Simulation summary

Ag3PO4 (P-43n)
functional: r2SCAN
enthalpy of formation: -1.2 eV per atom
observed: formation enthalpy -988.31 kJ/mol

Ba2Cu6As3 (P-62m)
functional: r2SCAN
enthalpy of formation: -0.5 eV per atom

TiTa3N6 (#11)
functional: r2SCAN
enthalpy of formation: -1.3 eV per atom

Lu2IrIn (P4/mmm)
functional: r2SCAN
enthalpy of formation: -0.8 eV per atom

Gd2HgO4 (C2/m)
functional: r2SCAN
enthalpy of formation: -2.8 eV per atom

GdMnO4 (#141)
functional: r2SCAN
enthalpy of formation: -2.6 eV per atom

Hf3Sb3H (#63), non-spin-polarized
functional: r2SCAN
enthalpy of formation: -0.6 eV per atom

B1 lead telluride
functional: r2SCAN
enthalpy of formation: -0.5 eV per atom
observed: formation enthalpy -73.2 kJ/mol, or -0.379 eV/atom (B1, 298 K)

BaIn2 (Imma)
functional: r2SCAN+rVV10
enthalpy of formation: -0.7 eV per atom

SrHf4N6 (#63)
functional: r2SCANh
enthalpy of formation: -1.8 eV per atom

Zr2V2N3 (C2/m)
functional: r2SCAN
enthalpy of formation: -1.5 eV per atom

MoSi (P4/nmm)
functional: r2SCAN
enthalpy of formation: -0.4 eV per atom

Y2Te5 (#63)
functional: r2SCAN+rVV10
enthalpy of formation: -1.2 eV per atom

GdSb2O4I (P21/c)
functional: r2SCAN
enthalpy of formation: -2.1 eV per atom

Th2MgGa2 (P4/mbm)
functional: r2SCAN
enthalpy of formation: -0.5 eV per atom

ScVSi (#59)
functional: r2SCAN+rVV10
enthalpy of formation: -0.7 eV per atom

Ca2In2O5 (Pnma)
functional: r2SCAN
enthalpy of formation: -2.4 eV per atom

Mn3Pd7 (#12)
functional: r2SCAN
enthalpy of formation: -0.4 eV per atom

ScPtAl2 (#63)
functional: r2SCAN
enthalpy of formation: -1.0 eV per atom

BaSn2O3 (C2/c)
functional: r2SCAN
enthalpy of formation: -2.0 eV per atom

MgHfBi (#139)
functional: r2SCAN
enthalpy of formation: -0.3 eV per atom

Ce3HgO (#221)
functional: r2SCAN+rVV10
enthalpy of formation: -1.4 eV per atom

SrMg6Ga2 (C2/m)
functional: r2SCAN
enthalpy of formation: -0.1 eV per atom

Hf2TaC3 (P-3m1)
functional: r2SCAN
enthalpy of formation: -1.0 eV per atom